First-principles data

Calculations on the gas-phase dissociative ionization e⁻ + SiMe3(OiPr) → SiMe3⁺ + OiPr + 2 e⁻ with r2SCAN-D4//ωB97X-D3(BJ) (remark: not checked against measurements) yield a 0 K thermochemical threshold energy of 11.08 eV.
With ωB97M-V//ωB97X-D3(BJ), we obtain for the gas-phase dissociative ionization e⁻ + InMe(nPr) → In(nPr) + CH3⁺ + 2 e⁻ (remark: not checked against measurements) a 0 K thermochemical threshold energy of 10.92 eV.
Calculations on the gas-phase dissociative ionization e⁻ + TeCl(NHMe) → Te(NHMe) + Cl⁺ + 2 e⁻ with CCSD(T)//ωB97X-D3(BJ) (remark: not checked against measurements) yield a 0 K thermochemical threshold energy of 15.66 eV.
With PBE0-D3(BJ)//ωB97X-D3(BJ), we obtain for the ion-pair process e⁻ + SiH3OO → [O2]⁻ + [SiH3]⁺ + e⁻ (gas phase) (parent molecule: silylperoxyl radical) (remark: not checked against measurements) a 0 K thermochemical threshold energy of 9.83 eV.
Calculations on the gas-phase dissociative ionization e⁻ + GeMe(NH2)2 → Ge(NH2)2 + CH3⁺ + 2 e⁻ with B2GP-PLYP-D3(BJ)//ωB97X-D3(BJ) (remark: not checked against measurements) yield a 0 K thermochemical threshold energy of 10.77 eV.
With CCSD(T)//ωB97X-D3(BJ), we obtain for the gas-phase dissociative ionization e⁻ + AlBr2I → AlBrI + Br⁺ + 2 e⁻ (remark: not checked against measurements) a 0 K thermochemical threshold energy of 15.83 eV.
With B2GP-PLYP-D3(BJ)//ωB97X-D3(BJ), we obtain for the gas-phase DEA reaction TeOF + e⁻ → TeO⁻ + F (remark: not checked against measurements) a 0 K thermochemical threshold energy of 2.04 eV.
Calculations on the gas-phase dissociative electron attachment e⁻ + MoO2Cl2(OH2) → MoO2Cl(OH2) + Cl⁻ with r2SCAN-D4//ωB97X-D3(BJ) (remark: not checked against measurements) yield a 0 K thermochemical threshold energy of 0.20 eV.
Calculations on the gas-phase dissociative ionization e⁻ + SiEt(NMe2) → Si(NMe2)⁺ + C2H5 + 2 e⁻ with r2SCAN-D4//ωB97X-D3(BJ) (remark: not checked against measurements) yield a 0 K thermochemical threshold energy of 9.17 eV.
With B2GP-PLYP-D3(BJ)//ωB97X-D3(BJ), we obtain for the C2F5⁺ + CN + 2e⁻ channel in electron ionization of gas-phase C2F5CN (parent molecule: pentafluoropropionitrile) (remark: this method's mean absolute error is over its lab check's limit) a 0 K thermochemical threshold energy of 14.12 eV.
Calculations on the gas-phase DEA reaction SnCl3(OSiH3) + e⁻ → SnCl2(OSiH3)⁻ + Cl with ωB97M-V//ωB97X-D3(BJ) (remark: not checked against measurements) yield a 0 K thermochemical threshold energy of -0.48 eV.
With r2SCAN-D4//ωB97X-D3(BJ), we obtain for the gas-phase EI fragmentation CHFBr2 + e⁻ → [CFBr2]⁺ + H + 2e⁻ a 0 K thermochemical threshold energy of 11.88 eV.
Calculations on the gas-phase dissociative ionization e⁻ + B(OMe) → B⁺ + OCH3 + 2 e⁻ with CCSD(T)//ωB97X-D3(BJ) (remark: not checked against measurements) yield a 0 K thermochemical threshold energy of 14.44 eV.
With r2SCAN-D4//ωB97X-D3(BJ), we obtain for the InCl2⁻ + SiH3O channel of dissociative attachment to InCl2(OSiH3) in the gas phase (remark: not checked against measurements) a 0 K thermochemical threshold energy of 0.23 eV.
With B2GP-PLYP-D3(BJ)//ωB97X-D3(BJ), we obtain for the gas-phase DEA reaction SiCl3(SH) + e⁻ → SiCl2(SH)⁻ + Cl (remark: not checked against measurements) a 0 K thermochemical threshold energy of 1.95 eV.
Calculations on the gas-phase dissociative electron attachment e⁻ + AlMe2(hfac) → AlMe(hfac) + CH3⁻ (hfac: hexafluoroacetylacetonato) with B2GP-PLYP-D3(BJ)//ωB97X-D3(BJ) (remark: not checked against measurements) yield a 0 K thermochemical threshold energy of 2.65 eV.
Calculations on the gas-phase dissociative electron attachment e⁻ + AcOnBu → CH3CH2CH2CH2O⁻ + CH3CO (parent molecule: butyl acetate) with B2GP-PLYP-D3(BJ)//ωB97X-D3(BJ) (remark: not checked against measurements) yield a 0 K thermochemical threshold energy of 2.48 eV.
With ωB97M-V//ωB97X-D3(BJ), we obtain for the gas-phase ion-pair formation e⁻ + nOctSH → CH3CH2CH2CH2CH2CH2CH2CH2S⁺ (rearranged) + H⁻ + e⁻ (parent molecule: 1-octanethiol) (remark: not checked against measurements) a 0 K thermochemical threshold energy of 9.44 eV.
With B2GP-PLYP-D3(BJ)//ωB97X-D3(BJ), we obtain for the electron-induced loss of a singly charged fluorine cation from gas-phase CFI leaving neutral CI and 2 free electrons (remark: this method's mean absolute error is over its lab check's limit) a 0 K thermochemical threshold energy of 22.21 eV.
With r2SCAN-D4//ωB97X-D3(BJ), we obtain for the gas-phase dissociative electron attachment e⁻ + CHF2CHF2 → CHF2CHF⁻ (as loosely held pieces) + F (parent molecule: 1,1,2,2-tetrafluoroethane) (remark: not checked against measurements) a 0 K thermochemical threshold energy of 3.27 eV.
With PBE0-D3(BJ)//ωB97X-D3(BJ), we obtain for the HfCl3⁺ + NH2 + 2e⁻ channel in electron ionization of gas-phase HfCl3(NH2) (remark: not checked against measurements) a 0 K thermochemical threshold energy of 12.30 eV.
Calculations on the W(CO)4⁺ + PH3 + 2e⁻ channel in electron ionization of gas-phase W(CO)4(PH3) with ωB97M-V//ωB97X-D3(BJ) (remark: not checked against measurements; far from the other functionals) yield a 0 K thermochemical threshold energy of 9.40 eV.
Calculations on the CO⁺ + FeI(CO)2 + 2e⁻ fragmentation channel of gas-phase FeI(CO)3 under electron impact with PBE0-D3(BJ)//ωB97X-D3(BJ) (remark: not checked against measurements; a ground state's spin is unsure) yield a 0 K thermochemical threshold energy of 14.88 eV.
With ωB97M-V//ωB97X-D3(BJ), we obtain for the gas-phase dissociative ionization e⁻ + GeMe3(NSi2H6) → GeMe2(NSi2H6)⁺ + CH3 + 2 e⁻ (remark: not checked against measurements) a 0 K thermochemical threshold energy of 9.50 eV.